the reaction Pt(MeCp)(CH2)(CH3)2* → Pt(MeCp)(CH3)2* + CH2* on Pt(111) / rev-vdW-DF2 / transition-state Pt–C bond length for the bond being broken 2.21 angstrom / absolute value of the transition-state imaginary frequency, frozen slab 62 cm-1 / Bader charge on the adsorbate in the transition state (net) 0.24 e / zero-point energy correction to the forward activation energy -0.02 eV
the reaction Pt(CH3)2(cod)* → Pt(CH3)(cod)* + CH3* on Si-terminated PtSi(011) (axes b < a < c), cod: 1,5-cyclooctadiene / rev-vdW-DF2 (remark: it probably has a faster way to split; DFT didn't follow the whole path) / transition-state Pt–C bond length for the bond being broken 2.29 angstrom / absolute value of the transition-state imaginary frequency, frozen slab 56 cm-1 / Bader charge on the adsorbate in the transition state (net) -1.06 e / zero-point energy correction to the forward activation energy -0.01 eV